Crystal  Space group  Case  Functional  Remark  Electron band mass [mₑ]  experiment
α-MgH2  P42/mnm  at 8 GPa  vdW-DF-C09  -  0.53  -
LiNbO3-type zinc metagermanate  R3c  -  PBEsol  -  0.22  -
Ge6SeTe5  Cm  -  r2SCAN  doubtful  0.24  -
ordered Ga0.8Al0.2As  Imm2  -  revPBE+D3(BJ)  -  0.05  -
AgLiCl2  P4/mmm  -  PBE  -  0.31  -
InVO4  Cmmm  -  r2SCAN  -  0.95  -
MnCdAg2Cl6  R3  -  PBEsol  -  0.29  -
LaYO3  P3m1  +2.4% biaxial strain in the (0001) plane, other dimensions held  PW91  -  1.02  -
ZrTiO4  Cm  +3% biaxial strain in the (001) plane, other dimensions held  LDA  -  0.68  -
α-silicon nitride  -  (10-10)-plane biaxial strain: +0.8%  GFN1-xTB (tight binding)  -  0.91  Si3N4 (amorphous): electron mass = 0.5 m_e (film, approximate value)
rock salt potassium bromide  Fm-3m  pressurized to 2 GPa  PBE+D3(BJ)  -  0.36  KBr (Fm-3m) at ambient pressure: electron mass = 0.7 m_e (polaron mass, low temperature, cyclotron resonance)
Zn2CdMg3Te6  P3m1  -  PBEsol  -  0.11  -
Zn2MgO3  Imm2  -  LAK  -  0.28  -
In2GaAl3N6  Cm  +4.5% shear strain between [100] and [010]  PBEsol  -  0.20  -
CdPbSe2  P-4m2  -  LAK  -  0.32  -
antimony telluride (Sb2Te3)  -  isolated sheet  LDA  -  0.10  -